Simulation summary

r2SCAN run on Y4Zn5Ge6 [Cmc21] (remark: metallic, and in good metals electrons carry most of the heat) finished: K/μ = 1.44, compressional wave velocity = 5.06 km s⁻¹, shear wave velocity = 3.04 km s⁻¹, mean sound velocity vm = 3.36 km s⁻¹, T_Debye = 369 K, lower limit of lattice thermal conductivity = 0.84 W/(m·K)
r2SCAN+rVV10 run on In2S3 [#9] finished: mean atoms-in-molecules (AIM) charge on In = 1.31 e, mean atoms-in-molecules (AIM) charge on S = -0.88 e
r2SCAN run on Al3Zn5Dy [#139] finished: R at λ = 450 nm = 69 %, R at λ = 550 nm = 66 %, R at λ = 633 nm = 69 %, R at λ = 650 nm = 69 %
r2SCAN+U run on FeCr3P6O24 [#1] finished: free-carrier plasma frequency = 0.32 eV, square root of the mean-square Fermi velocity = 0.56 ×10⁵ m/s, ρλ = 293 ×10⁻¹⁶ Ω m², minimum unscreened plasma frequency = 0.23 eV, maximum plasma energy ħω_p = 0.38 eV, ρλ product along the best axis = 212 ×10⁻¹⁶ Ω m²
HSE06 run on NiAgCsF5 [#74] finished: calculated Eg = 2.01 eV
r2SCAN run on Ga2PdBa2 [#12] finished: real part of the dielectric function at 633 nm = -5.1, ε″(633 nm) = 12
r2SCAN+rVV10 run on C10H13AgO2S2 [P-1] finished: effective mass of electrons = 5.20 m₀
r2SCAN run on Cu4Ga3AlSe8 [P1] finished: K/μ = 2.19, compressional wave velocity = 4.60 km s⁻¹, shear wave velocity = 2.45 km s⁻¹, mean sound velocity vm = 2.74 km s⁻¹, T_Debye = 292 K, lower limit of lattice thermal conductivity = 0.68 W/(m·K)
r2SCAN run on AuPtPdNi [#99] finished: calculated electronic band gap Eg with SOC included = 0.00 eV
r2SCAN run on TaNb3Mo4 [Pmmm] finished: product of resistivity and electron mean free path along the least favourable axis = 8.47 ×10⁻¹⁶ Ω m²
r2SCAN+U+rVV10 run on MnRa2Cl6 [#14] finished: E_hull = 2 meV atom⁻¹, density ρ = 4.56 g/cc, formation enthalpy with spin-orbit coupling = -2.471 eV atom⁻¹
r2SCAN run on RhCu2Ba2F12 [#2] finished: total magnetic moment per atom = 0.00 μ_B/atom
r2SCAN run on Zr3Cu4Al2 [C2/m] finished: real part of the dielectric function at 633 nm = -2.5, ε″(633 nm) = 15
r2SCAN run on NiMg4Sb [#71] finished: small-sphere absorption in water over the 400–700 nm range = 12 μm²/μm³, small-sphere absorption in water over the 700–1350 nm range = 4.4 μm²/μm³
r2SCAN shifted to the HSE06 gap run on CmCoH4 [#63] finished: n (E ∥ a, λ = 589 nm) = 3.68, refractive index for 589 nm light polarised parallel to the b-axis = 3.65, index of refraction along c at a wavelength of 589 nm = 3.58
HSE06 run on Ca4Al2Si2O11 [C2] finished: calculated direct band gap = 6.57 eV, calculated electronic band gap Eg with SOC included = 6.57 eV
r2SCAN run on Al6Cu6Ca [#71] finished: mean atomic volume = 14.3 Å3/atom
r2SCAN run on Sn2NiSr [#63] finished: B0 = 64 GPa
r2SCAN run on Cr4Nb2Si5 [#72] finished: shear modulus G = 129 GPa, Young's modulus (Y) = 309 GPa, Poisson's ratio = 0.19, density ρ = 6.15 g/cc, bulk modulus (K) = 167 GPa, universal anisotropy factor AU = 0.07
r2SCAN+U run on MnNb3P6O24 [#1] finished: principal EFG component Vzz at the Mn site = 11.5 ×10²¹ V/m², EFG asymmetry parameter η at the Mn site = 0.01, magnitude of e²qQ/h at the Mn site = 91.9 MHz, frequency of the uppermost Mn NQR line = 27.6 MHz
r2SCAN+rVV10 run on CeLa3Na4Se8 [#166] finished: mean atoms-in-molecules (AIM) charge on Na = 0.86 e, mean atoms-in-molecules (AIM) charge on La = 1.84 e, mean atoms-in-molecules (AIM) charge on Ce = 1.81 e, mean atoms-in-molecules (AIM) charge on Se = -1.35 e
r2SCAN run on CoLa3Si2 [#62] finished: mean atoms-in-molecules (AIM) charge on La = 1.27 e, mean atoms-in-molecules (AIM) charge on Co = -0.72 e, mean atoms-in-molecules (AIM) charge on Si = -1.54 e
r2SCAN+rVV10 run on Ba5P2OS [Cmc21] finished: me* along a = 0.26 m₀, electron effective mass along c = 0.31 m₀, electron effective mass along b = 2.4 m₀
r2SCAN+U+rVV10 run on MnCs4Ge3Br12 [#229] finished: principal EFG component Vzz at the Cs site = -0.48 ×10²¹ V/m², EFG asymmetry parameter η at the Cs site = 0.01, magnitude of e²qQ/h at the Cs site = 0.040 MHz, frequency of the uppermost Cs NQR line = 0.009 MHz, principal EFG component Vzz at the Mn site = 0.00 ×10²¹ V/m², principal EFG component Vzz at the Ge site = 3.03 ×10²¹ V/m²
r2SCAN run on Cr5HfP3 [#11] finished: C46 = -0.9 GPa
r2SCAN run on 10H-SiC [P3m1] finished: number of electrons in occupied 3p states per Si atom = 2.0, number of electrons in occupied 2p states per C atom = 3.8, carbon 2p band centre (filled states only, valence band top at zero) = -3.67 eV
r2SCAN run on FePdOTe [P4/nmm] finished: formation energy from the elements = -0.72 eV atom⁻¹
r2SCAN run on AlGaCoFe [#119] finished: free-carrier plasma frequency = 3.33 eV, square root of the mean-square Fermi velocity = 4.54 ×10⁵ m/s, ρλ = 20.6 ×10⁻¹⁶ Ω m², minimum unscreened plasma frequency = 3.28 eV, maximum plasma energy ħω_p = 3.41 eV, ρλ product along the best axis = 19.9 ×10⁻¹⁶ Ω m²
HSE06 run on CaIrBr6 [C2/m] finished: calculated Eg = 1.10 eV
r2SCAN run on BiCaSrSbO6 [#16] finished: effective mass of electrons = 0.54 m₀
r2SCAN run on Ga3InBa [#107] finished: B0 = 49 GPa
r2SCAN run on Rh5NbGe [#123] finished: product of resistivity and electron mean free path along the least favourable axis = 12.6 ×10⁻¹⁶ Ω m²